DFT results

| Crystal | Symmetry | Case | Method | Remark | Magnetic moment per atom [μB per atom] |
|---|---|---|---|---|---|
| Fe5Ni2 | C2/m | (100) face, slab thickness = 4.1 Å | PBE | - | 2.15 |
| H4MnO2BrCl | Cm | - | optB86b-vdW | not the ground state | 0.56 |
| NiFe | C2/m | (100) surface, 4.1 Å film | PBEsol | - | 1.77 |
| PbMnCl2I2 | P2/m | - | LDA | - | 0.83 |
| L12 Pt3Fe | Pm-3m | (111) face, slab thickness = 6.7 Å | PBEsol | not the ground state | 1.05 |
| CoFe | R-3m | (11-20) surface, 7.5 Å film | PBE | - | 2.15 |
| Mn2BiSbSe4I2 | Cm | - | HSE06 | - | 1.00 |
| Fe3C | - | film, in (100) orientation,, thickness of about 8 Å, with substitution of the outermost Fe by Ru | revPBE | - | 1.35 |
| BaSrTiRuO6 | P4mm | - | r2SCAN | - | 0.20 |
| TiN | P-6m2 | - | PBEsol | - | 0.21 |
| hcp Ni | - | (10-10) face, slab thickness = 16.9 Å | r2SCAN | - | 0.71 |
| NiAs-type MnSb | P63/mmc | (10-10) face, slab thickness = 3.5 Å | PBE | - | 1.77 |